Simulation summary

Calculations on Si6CSn2Ge3 (C2) with PBEsol yield a mixing enthalpy with respect to C2 Si6CGe5 and C2 Si6CSn5 of 12.51 meV per atom.